bare Mo(110) substrate, ordered monolayer of the phosphonic acid C18H39O3P (R-PO(OH)2 → RPO3H* + ½ H2, R = octadecyl), 4.77 molecules per square nanometre, with 1 in the computational cell | rev-vdW-DF2 | number of gauche dihedrals in the tail chains: 0 per cell | mean count of surface attachment bonds: 3 per molecule | mean O_ads–Mo_surf bond length: 2.27 Å
pristine anatase TiO₂(101), ordered monolayer of the thiol C11H24OS (R-SH → RS* + H*, R = 11-hydroxyundecyl, H* on a surface anion), 5.17 molecules per square nanometre, with 2 in the computational cell | rev-vdW-DF2 (remark: protons moved, so the layer isn't quite the equation's product) | number of gauche dihedrals in the tail chains: 0 per cell | mean count of surface attachment bonds: 1 per molecule | mean S_ads–Ti_surf bond length: 2.60 Å
bare wurtzite ZnO(10-10), ordered monolayer of the phosphonic acid C8H19O3P (R-PO(OH)2 → RPO3H* + H*, R = octyl, H* on a surface anion), 2.39 molecules per square nanometre, with 2 in the computational cell | rev-vdW-DF2 (remark: protons moved, so the layer isn't quite the equation's product) | number of gauche dihedrals in the tail chains: 0 per cell | mean count of surface attachment bonds: 2 per molecule | mean O_ads–Zn_surf bond length: 1.94 Å
bare Ru(0001), ordered monolayer of the alcohol C12H26O (R-OH → RO* + ½ H2, R = dodecyl), 5.29 molecules per nm², 1 per cell | rev-vdW-DF2 | number of gauche dihedrals in the tail chains: 0 per cell | mean count of surface attachment bonds: 3 per molecule | mean O_ads–Ru_surf bond length: 2.18 Å
bare α-Al2O3(0001), ordered monolayer of the carboxylic acid C13H26O2 (R-COOH → RCOO* + H*, R = dodecyl, H* on a surface anion), 3.41 molecules per nm², 2 per cell | rev-vdW-DF2 | number of gauche dihedrals in the tail chains: 0 per cell | mean count of surface attachment bonds: 1.5 per molecule | mean O_ads–Al_surf bond length: 1.84 Å
bare Cu(111) substrate, ordered monolayer of the thiol C11H24S (R-SH → RS* + ½ H2, R = undecyl), 3.64 molecules per square nanometre, with 1 in the computational cell | rev-vdW-DF2 (remark: without the metal adatoms that real thiolates bind) | number of gauche dihedrals in the tail chains: 0 per cell | mean count of surface attachment bonds: 2 per molecule | mean S_ads–Cu_surf bond length: 2.28 Å
bare Co(0001) substrate, ordered monolayer of the amine C4H11N (R-NH2 → RNH2*, R = butyl), 5.44 molecules per square nanometre, with 2 in the computational cell | rev-vdW-DF2 | number of gauche dihedrals in the tail chains: 0 per cell | mean count of surface attachment bonds: 1 per molecule | mean N_ads–Co_surf bond length: 2.14 Å
bare W(110) substrate, ordered monolayer of the phosphonic acid C10H6F17O3P (R-PO(OH)2 → RPO3* + H2, R = 1H,1H,2H,2H-perfluorodecyl), 2.36 molecules per square nanometre, with 1 in the computational cell | rev-vdW-DF2 | number of gauche dihedrals in the tail chains: 0 per cell | mean count of surface attachment bonds: 3 per molecule | mean O_ads–W_surf bond length: 2.07 Å
bare m-HfO₂(001) surface, ordered monolayer of the sulfonic acid C12H26O3S (R-SO3H → RSO3* + H*, R = dodecyl, H* on a surface anion), 2.53 molecules per square nanometre, with 2 in the computational cell | rev-vdW-DF2 (remark: includes a rearrangement of the surface) | number of gauche dihedrals in the tail chains: 0 per cell | mean count of surface attachment bonds: 2 per molecule | mean O_ads–Hf_surf bond length: 2.19 Å
bare m-WO₃(001) surface, ordered monolayer of the alcohol C4H10O (R-OH → RO* + H*, R = butyl, H* on a surface anion), 3.69 molecules per square nanometre, with 2 in the computational cell | rev-vdW-DF2 (remark: protons moved, so the layer isn't quite the equation's product) | number of gauche dihedrals in the tail chains: 0 per cell | mean count of surface attachment bonds: 1 per molecule | mean O_ads–W_surf bond length: 2.26 Å
bare TiN(100), ordered monolayer of the alkyne C10H18 (R-C≡CH → RCC* + ½ H2, R = octyl), 3.2 molecules per nm², 2 per cell | rev-vdW-DF2 | number of gauche dihedrals in the tail chains: 0 per cell | mean count of surface attachment bonds: 1 per molecule | mean C_ads–Ti_surf bond length: 2.08 Å
bare Cu2O(111), ordered monolayer of the amine C18H39N (R-NH2 → RNH2*, R = octadecyl), 4.84 molecules per nm², 3 per cell | rev-vdW-DF2 (remark: a non-stoichiometric surface may be more stable; not every molecule is bonded to the surface; includes a rearrangement of the surface) | number of gauche dihedrals in the tail chains: 0 per cell | mean count of surface attachment bonds: 0.67 per molecule | mean N_ads–Cu_surf bond length: 1.94 Å
bare Ag(111) substrate, ordered monolayer of the thiol C8H18S (R-SH → RS* + ½ H2, R = octyl), 4.63 molecules per square nanometre, with 1 in the computational cell | rev-vdW-DF2 (remark: without the metal adatoms that real thiolates bind) | number of gauche dihedrals in the tail chains: 0 per cell | mean count of surface attachment bonds: 2 per molecule | mean S_ads–Ag_surf bond length: 2.52 Å